Computed values

Task: estimate the r2SCAN result for the (10-10) surface of Ni3Au2CuSn6 (P-31m) (12.2 Å thick film).
Answer: work function 4.59 eV

Q: What does r2SCAN+D4 give for GaAlSe3 (C2/m) (remark: doubtful: it includes the strain energy of another functional's geometry)?
A: The formation energy is -0.74 eV/atom.

Q: What does optB88-vdW give for the (110) surface of HfTi2C2N (I4mm) (6.6 Å thick film)?
A: The work function is 3.87 eV.

Task: estimate the optB88-vdW result for a neutral Ti vacancy defect (Vac_Ti) (site 2 of 4) in Ti8ZnSb2 (P-1) (relative to the pure elements, supercell of 33 atoms) (remark: doubtful: it includes the strain energy of another functional's geometry).
Answer: formation energy 1.37 eV

Q: What does r2SCAN+D3(BJ) give for a sheet of GeC (P2/m) (2 layers)?
A: The work function is 4.42 eV.

Task: estimate the BLYP result for the (111) surface of Cu2P (Fm-3m) (6.2 Å film).
Answer: density of states within about 0.2 eV of the Fermi level 0.821 states/eV per atom

Q: What does mTASK give for PrZnSbO (P4/nmm)?
A: The magnetic moment is 0.51 μB/atom.

Q: What does HSE06 give for a substitutional Co impurity at the Ru site (Co_Ru) in Ru2Al3 (I4/mmm) (site fraction 1/10)?
A: The substitution energy is 1.20 eV.